When bcc Fe (Im$\bar{3}$m) is calculated with PBE, the net magnetic moment μ is 2.1 μ_B/atom. Measurements on it find a saturation moment per atom of 2.2 μB (bulk). When intermetallic AuIn$_{2}$Sn$_{2}$ (Aea2) is calculated with r2SCAN (remark: doubtful), the density of states N(E) averaged over approximately E$_{F}$ ± 0.2 eV is 0.383 states/eV per atom. We ran PET-OMat-S (machine-learned potential) on HfN (P63/mmc) (+1% biaxial strain in the (0001) plane, other dimensions held) and found that its elastic strain energy is 4.293 meV per atom and its average of the two in-plane principal stresses (tension taken as positive) is 5.758 GPa. When the magnesium zinc indium oxide MgZnIn$_{4}$O$_{8}$ (F$\bar{4}$3m) is calculated with LDA, the effective mass of electrons is 0.20 m0.